Compound	Symmetry	Theory	Result
monoclinic CuBaBr<sub>5</sub>	C2/c, no. 15	r2SCAN+rVV10 shifted to the HSE06 gap	n(0) 2.94; high-frequency dielectric constant ε<sub>∞</sub> 8.67; n at 589 nm 2.43; Δn (long-wavelength limit) 1.626; birefringence at a wavelength of 589 nm 1.713; threshold energy for direct absorption of 1 per micrometer 1.15 eV
orthorhombic RhPdTe	Pnma, no. 62	DFT-r2SCAN	bare conduction-electron plasma energy E<sub>p</sub> 3.91 eV; minimum unscreened plasma energy over polarizations 3.33 eV; lowest-energy plasmon 16.49 eV; −Re(ε)/Im(ε) at a wavelength of 633 nm 0.13; total solar absorptance of an opaque surface 41 %; luminous transmittance of a 10 nm thick film 25 %
Au2Al2Sn	P63/mmc	DFT-r2SCAN	bare conduction-electron plasma energy E<sub>p</sub> 6.11 eV; minimum unscreened plasma energy over polarizations 3.89 eV; −Re(ε)/Im(ε) at a wavelength of 633 nm 0.17; total solar absorptance of an opaque surface 31 %; luminous transmittance of a 10 nm thick film 14 %; interband ε<sub>2</sub> averaged over 800–2500 nm 34
UOs3	Pm-3m	DFT-r2SCAN	ε<sub>2</sub> at 0.5 eV excluding the intraband (Drude) term 56; ε<sub>2</sub> at 0.75 eV excluding the intraband (Drude) term 38; ε<sub>2</sub> at 1 eV excluding the intraband (Drude) term 36; ε<sub>2</sub> at 1.25 eV excluding the intraband (Drude) term 25; ε<sub>2</sub> at 1.5 eV excluding the intraband (Drude) term 30; ε<sub>2</sub> at 2 eV excluding the intraband (Drude) term 36